With BEEF-vdW, we obtain for CoPt2Ni2Si4(11-20) surface in P3m1 (3.9-Å-thick slab) a calculated bandgap of 0.00 eV.
Experiment gives bulk Al2Se3 (wurtzite, P63mc) a band gap of 3.1 eV (298 K). Calculations on the (110) surface of Al2Se3 in Imm2 (7.3 Å film) with TASK yield a calculated bandgap of 3.73 eV.
With rev-vdW-DF2, we obtain for Y6BSe3S2 in C2/m a calculated bandgap of 0.00 eV.
Calculations on MgNi2Cu3(0001) surface in R-3m (12.5-Å-thick slab) with DFT (LDA) yield a calculated bandgap of 0.00 eV.
Calculations on HfMoAs in P-62m with WC yield a calculated bandgap of 0.00 eV.
Calculations on the (001) facet of Rb2CrCl4 (rubidium tetrachlorochromate(II)) in I4/mmm (7.9-Å-thick slab) with DFT-HSE06 (remark: doubtful) yield a calculated bandgap of 0.84 eV.
With HSEsol, we obtain for Li2PdZnO4 in P2/m a calculated bandgap of 1.94 eV.
With AM05, we obtain for AgCu3(11-20) surface in R-3m (6.6-Å-thick slab) a calculated bandgap of 0.00 eV.
With AM05, we obtain for Ti4Fe3RuAl8 in P-43m a calculated bandgap of 0.37 eV.
Experiment gives bulk LaSF (tetragonal, PbFCl type, P4/nmm) an optical gap of 3.0 eV (diffuse reflectance). With DFT-r2SCAN, we obtain for the (11-20) facet of LaSF (lanthanum fluorosulfide) in P-6m2 (16.4-Å-thick slab) a calculated bandgap of 2.18 eV.
Calculations on Ca6Pd2Ge(10-10) surface in P-62m (13.4-Å-thick slab) with DFT-HSE06 yield a calculated bandgap of 0.00 eV.
With DFT-HSE06, we obtain for Rb4OBr2(001) surface in I4/mmm (8.5-Å-thick slab) a calculated bandgap of 2.00 eV.
With DFT-HSE06, we obtain for the (110) surface of CoNiCuAl3 in P4mm (8.1 Å film) a calculated bandgap of 0.00 eV.
With HISS, we obtain for Ti8Ir2Ga(100) surface in C2/m (11.3-Å-thick slab) a calculated bandgap of 0.00 eV.
With PBEsol+DMFT, we obtain for Nb2SiC in P63/mmc a calculated bandgap of 0.00 eV.
Calculations on TiPt5(100) surface in Cmmm (3.9-Å-thick slab) with DFT-r2SCAN yield a calculated bandgap of 0.00 eV.